Calculated properties

According to HSE06, tetragonal Ge2 Ti1 in I4/mmm, No. 139 (remark: doubtful: the cell is unstable against strain in DFT) has a single-crystal elastic constant C11 of 29.22 GPa, a single-crystal elastic constant C12 of 224.3 GPa, a single-crystal elastic constant C13 of 98.27 GPa, a single-crystal elastic constant C33 of 198.6 GPa and a single-crystal elastic constant C44 of 110.4 GPa.